First-principles data

ZrS2Br2 in C2/m | HSE06+D3 | calculated minimum direct band gap 2.420 eV
Ag2BiAsO6 in C2, -1.2% uniaxial strain along [100] | hybrid DFT (HSE06) | strain energy per atom 1.071 meV atom⁻¹ | σ$_{uniaxial}$ (tensile > 0) -1.934 GPa
MgPd$_{2}$Sn in Fm$\bar{3}$m | LAK | density of states within about 0.2 eV of the Fermi energy 0.344 states/eV per atom | Fermi-surface average of v$_{F}$ 10.11 10⁵ m/s
MoAlN$_{2}$ in P3m1 | DFT (PBEsol) | lowest ω$_{opt}$(Γ) (< 0 if imaginary) 164.9 1/cm
Na$_{2}$HgBr$_{2}$I$_{2}$ in P1 | HSE03+SOC (remark: without LO-TO splitting) | ω$_{max}$(Γ) 173 1/cm
ZnGa2SnAs4 in I-42m | hybrid DFT (HSE06) | calculated minimum direct band gap 0.976 eV
Li$_{2}$InAlSe$_{2}$S$_{2}$ in C2 | hybrid DFT (HSE06) | average distance from Se to its 4 nearest neighbors 2.512 Å | average distance from S to its 4 nearest neighbors 2.402 Å
PrIrPt in Imma, -3% uniaxial strain along [100] | MVS | total magnetic moment per atom 0.75 μB/atom
TiAg in Pmma | HISS | calculated band gap 0.00 eV
NiAs-type ScTe in P63/mmc, +1.5% uniaxial strain along [11-20] | DFT (r2SCAN) | volume 25.8 Å^3/atom
TiIrRhPb in I$\bar{4}$m2 | hybrid DFT (HSE06) | C$_{33}$ 364.3 GPa | C$_{44}$ 78.89 GPa | polycrystalline Poisson's ratio ν (Hill average) 0.322 | aggregate compressional wave velocity V$_{P}$ 4.786 km/s | transverse sound velocity v$_{t}$ of the polycrystalline aggregate 2.452 km/s | Debye characteristic temperature from elastic data 324.2 K
NaHClBr in Cm, +1.5% biaxial strain in the (100) plane, other dimensions held | DFT (PBEsol) (remark: doubtful: two programs disagree under PBEsol; without LO-TO splitting) | ω$_{max}$(Γ) 1255 1/cm